crystal & symmetry & system & functional & remark & specific surface energy [J/m2] \\
\hline
rhombohedral Bi2 Se4 Si1 & R3m, rhombohedral & (11-20) surface & r²SCAN+rVV10 & - & 0.5 \\
triclinic C2 V5 & P-1, triclinic & (101) surface & r2SCAN & - & 3.1 \\
tetragonal Au3 Mn1 Pd4 & I4/mmm, tetragonal & (001) surface & r2SCAN & - & 1.4 \\
Mn2(PO4)F & C2/c & (110) surface & r²SCAN+U & - & 0.8 \\
tetragonal As1 Sc1 Te1 & P4/nmm, tetragonal & (001) surface & r2SCAN & - & 0.2 \\
monoclinic As1 Se4 Te1 & C2/m, monoclinic & (310) surface & r²SCAN+rVV10 & perhaps lowered by a distortion & 0.2 \\
tetragonal Bi1 Ga1 Sn1 & I4mm, tetragonal & (103) surface & r²SCAN+rVV10 & - & 0.5 \\
tetragonal Al8 Co1 Mg2 & P4/mmm, tetragonal & (113) surface, ISPIN = 1 & r2SCAN & - & 1.1 \\
β-USi$_{2}$ & P6/mmm, hexagonal & (11-22) surface & r2SCAN & - & 1.2 \\
tetragonal Cu4 Pd8 Sr1 & I4/mmm, tetragonal & (110) surface & r2SCAN & - & 1.5 \\
trigonal Ge1 H1 La1 Zn1 & P3m1, trigonal & (10-11) surface & r²SCAN+rVV10 & may be polar & 1.4 \\
tetragonal As2 Ni1 O4 & P4$_{2}$/mbc, tetragonal & (110) surface & r²SCAN+U & - & 0.4 \\